Computed values

compound & system & method & remark & result \\
\hline
bare tungsten(110) & reaction SiH2(NEt2)2 → SiH(NEt2)2* + H* (SiH2(NEt2)2 = bis(diethylamino)silane) at a full inhibitor layer of butanethiol (bound by BuSH → C4H9* + S* + ½ H2; 2.7 per nm²), 1.48 nm² surface unit cell, gas-phase pressure of 10 Pa & transition-state theory on r2SCAN+rVV10 & not checked against measurements; from a constrained structure, not a true saddle; the inhibitors move aside, over an unknown barrier; the top may be a constrained point on the way into the layer; with estimated vibrations & Arrhenius activation energy of the surface reaction starting from the adsorbed state at 250 °C 1.29 eV; log10 A (s⁻¹), reaction from the adsorbed state, 250 °C 12.1; log10 of the forward rate constant from the adsorbed state (s⁻¹) at 250 °C -0.4; log10 of the reverse rate constant in s⁻¹ at 250 °C -0.5; log10 of the reaction probability per surface collision at 250 °C -11.6 \\
alpha-cristobalite SiO$_{2}$(101) with 4.9 surface Si-H sites/nm² & reaction Si-H* + SiMe3(NMe2) → Si-NMe2* + SiHMe3 (SiMe3(NMe2) = (dimethylamino)trimethylsilane), 1.63 nm² surface unit cell, gas-phase pressure of 10 Pa & transition-state theory on HSE06-D3(BJ)//r2SCAN+rVV10 & r2SCAN+rVV10 missed its lab check on sticking probabilities & Arrhenius activation energy of the surface reaction starting from the adsorbed state at 250 °C 1.45 eV; log10 of the forward rate constant from the adsorbed state (s⁻¹) at 250 °C -3.9; log10 of the reverse rate constant in s⁻¹ at 250 °C -7.0; log10 of the reaction probability per surface collision at 250 °C -16.9 \\
amorphous Al$_{2}$O$_{3}$ with 7.2 OH/nm² & reaction O-H* + MoO2Br2 → O-MoO2Br* + HBr, 1.11 nm² surface unit cell, gas-phase pressure of 10 Pa & transition-state theory on ωB97M-V//r2SCAN+rVV10 & r2SCAN+rVV10 missed its lab check on sticking probabilities; includes a surface proton's move; one patch of a glass that a learned potential made; other bonds change too; the slab has a lower form & Arrhenius activation energy of the surface reaction starting from the adsorbed state at 250 °C 0.74 eV; log10 of the forward rate constant from the adsorbed state (s⁻¹) at 250 °C 6.2 \\
amorphous Si$_{3}$N$_{4}$ surface with 4.3 NH$_{2}$ nm⁻² and 4.3 NH nm⁻² & reaction C6H4N3* + H2 → benzotriazole + H* at a full inhibitor layer of benzotriazole (bound by benzotriazole + NH2* → C6H4N3* + NH3; 3.4 per nm²), 1.16 nm² surface unit cell, gas-phase pressure of 10 Pa & transition-state theory on rev-vdW-DF2//r2SCAN+rVV10 & r2SCAN+rVV10 missed its lab check on layers' densities and losses; its edge-sharing tetrahedra may be unusually reactive; one patch of a glass that a learned potential made; the slab has a lower form & Arrhenius activation energy of the surface reaction starting from the adsorbed state at 250 °C 2.33 eV; log10 of the forward rate constant from the adsorbed state (s⁻¹) at 250 °C -12.3; log10 of the reverse rate constant in s⁻¹ at 250 °C -5.5; Arrhenius activation energy for product desorption into the gas phase at 250 °C 0.76 eV; base-10 logarithm of the product desorption rate constant in s⁻¹ at 250 °C 10.4; log10 of the reaction probability per surface collision at 250 °C -24.7 \\
bare ruthenium(0001) & reaction HfCl4 → HfCl3* + Cl* at a full inhibitor layer of (dimethylamino)trimethylsilane (bound by SiMe3(NMe2) → SiC5H14N* + ½ H2; 1.9 per nm²), 1.57 nm² surface unit cell, gas-phase pressure of 10 Pa & transition-state theory on r2SCAN+rVV10 & not checked against measurements; from a constrained structure, not a true saddle; the inhibitors move aside, over an unknown barrier; the top may be a constrained point on the way into the layer; with estimated vibrations & Arrhenius activation energy of the surface reaction starting from the adsorbed state at 250 °C 0.54 eV; log10 A (s⁻¹), reaction from the adsorbed state, 250 °C 13.0; log10 of the forward rate constant from the adsorbed state (s⁻¹) at 250 °C 7.7; log10 of the reverse rate constant in s⁻¹ at 250 °C -5.3; log10 of the reaction probability per surface collision at 250 °C -5.6 \\
amorphous HfO$_{2}$ with 6.7 OH/nm² & reaction O-H* + AlMe2(OiPr) → O-AlMe2* + iPrOH (AlMe2(OiPr) = isopropoxodimethylaluminium), 1.19 nm² surface unit cell, gas-phase pressure of 10 Pa & transition-state theory on optB88-vdW//r2SCAN+rVV10 & r2SCAN+rVV10 missed its lab check on sticking probabilities; includes a rearrangement of the surface; one patch of a glass that a learned potential made & Arrhenius activation energy of the surface reaction starting from the adsorbed state at 250 °C 0.35 eV; log10 of the forward rate constant from the adsorbed state (s⁻¹) at 250 °C 9.5 \\